Calculated properties

Crystal & Symmetry & observed & Theory & Remark & Result \\
\hline
CaSnTe2 & P4/mmm & - & r²SCAN & - & density ρ 5.284 g cm⁻³; avg. NN distance rNN 3.189 Å; cell parameter a 4.516 Å; length of lattice vector c 6.378 Å; average nearest-neighbor distance at the 6-coordinate Te site 3.192 Å \\
LHO (La2Hf2O7) & C2/m & La2Hf2O7 (pyrochlore, Fd-3m): density = 7.84 g/cm³ & r²SCAN & - & density ρ 6.244 g cm⁻³; avg. NN distance rNN 2.045 Å; cell parameter a 7.123 Å; b 10.09 Å; length of lattice vector c 5.624 Å; conventional unit cell angle β 100.8 ° \\
Ac3LuO4Se2 & Cm & - & r²SCAN & - & density ρ 8.333 g cm⁻³; avg. NN distance rNN 2.511 Å; cell parameter a 16.19 Å; b 4.132 Å; length of lattice vector c 7.148 Å; conventional unit cell angle β 116.0 ° \\
RbLi2H3 & Immm & - & r²SCAN & - & density ρ 2.138 g cm⁻³; avg. NN distance rNN 2.119 Å; cell parameter a 3.962 Å; b 3.977 Å; length of lattice vector c 10.09 Å; average nearest-neighbor distance at the 5-coordinate Li site 2.044 Å \\
Hf6Al3C2N & C2/m & - & r²SCAN & - & density ρ 10.16 g cm⁻³; avg. NN distance rNN 2.433 Å; cell parameter a 5.608 Å; b 9.713 Å; length of lattice vector c 7.379 Å; conventional unit cell angle β 104.7 ° \\
Sm3YO4Br4 & I4mm & - & PBEsol & - & density ρ 6.272 g cm⁻³; avg. NN distance rNN 2.544 Å; cell parameter a 5.468 Å; length of lattice vector c 16.35 Å; mean Sm–neighbor distance (4 nearest neighbors) 2.273 Å; mean Y–neighbor distance (4 nearest neighbors) 2.217 Å \\
In2AlP3 & P3m1 & - & r²SCAN & - & density ρ 4.043 g cm⁻³; avg. NN distance rNN 2.457 Å; cell parameter a 4.072 Å; length of lattice vector c 9.997 Å; average nearest-neighbor distance at the 4-coordinate P site 2.497 Å \\
Ti3SbGa2N2 & P3m1 & - & r²SCAN & - & density ρ 5.755 g cm⁻³; avg. NN distance rNN 2.333 Å; cell parameter a 3.093 Å; length of lattice vector c 15.07 Å; average nearest-neighbor distance at the 3-coordinate Sb site 3.006 Å \\
Ta5W & Cmmm & - & r²SCAN & - & density ρ 17.08 g cm⁻³; avg. NN distance rNN 2.810 Å; cell parameter a 4.635 Å; b 13.99 Å; length of lattice vector c 3.265 Å; mean Ta–neighbor distance (8 nearest neighbors) 2.847 Å \\
TiGaAs & P4/nmm & - & r²SCAN & - & density ρ 6.357 g cm⁻³; avg. NN distance rNN 2.592 Å; cell parameter a 3.612 Å; length of lattice vector c 7.710 Å; average nearest-neighbor distance at the 9-coordinate Ti site 2.733 Å \\
V2AgPd5 & I4/mmm & - & r²SCAN & not the ground state & density ρ 10.29 g cm⁻³; avg. NN distance rNN 2.751 Å; cell parameter a 5.595 Å; length of lattice vector c 7.646 Å; average nearest-neighbor distance at the 12-coordinate Ag site 2.766 Å \\
Hg3ZnS4 & I-42m & - & r²SCAN & - & density ρ 6.820 g cm⁻³; avg. NN distance rNN 2.425 Å; cell parameter a 5.792 Å; length of lattice vector c 11.54 Å; average nearest-neighbor distance at the 4-coordinate S site 2.509 Å \\
Ni6Ga4AlSn & I4/mmm & - & r²SCAN & - & density ρ 8.622 g cm⁻³; avg. NN distance rNN 2.494 Å; cell parameter a 4.141 Å; length of lattice vector c 17.45 Å; average nearest-neighbor distance at the 14-coordinate Sn site 2.758 Å \\
Rh2CuAl4 & P4/mmm & - & r²SCAN & - & density ρ 6.134 g cm⁻³; avg. NN distance rNN 2.536 Å; cell parameter a 4.165 Å; length of lattice vector c 5.887 Å; average nearest-neighbor distance at the 8-coordinate Rh site 2.551 Å \\
Ti8Pb3Ge & Imm2 & - & r²SCAN & - & density ρ 8.210 g cm⁻³; avg. NN distance rNN 2.703 Å; cell parameter a 4.726 Å; b 11.26 Å; length of lattice vector c 8.185 Å; mean Ge–neighbor distance (11 nearest neighbors) 2.852 Å \\
VMo2P3 & R32 & - & r²SCAN & - & density ρ 6.605 g cm⁻³; avg. NN distance rNN 2.423 Å; cell parameter a 5.549 Å; length of lattice vector c 9.498 Å; mean Mo–neighbor distance (6 nearest neighbors) 2.442 Å; mean V–neighbor distance (6 nearest neighbors) 2.421 Å \\